Computed values

C₁₆H₁₁NO₃ (space group P-1, #2) by r²SCAN+rVV10 → hole mass 13° off the a-axis 8.4 m_0, hole effective mass mh* at 18° from [010] 18 m_0
FePtBr₆ (iron platinum bromide) (space group C2/c, #15) by r²SCAN+U+rVV10 → hole mass 3° off the a-axis 3.7 m_0, effective mass of holes at 3° to the ab-plane normal 31 m_0